* ordered Ta0.75Nb0.25P (C2): PET-OMAD-S (machine-learned potential) K0 196 GPa
* ordered Hf0.25Ti0.75C (Pm-3m): PET-OMAD-S (machine-learned potential) K0 220 GPa
* CoCuAl2 (Fm-3m): LDA K0 175 GPa
* ordered BeTe0.5Se0.5 (P-4m2): LDA K0 73 GPa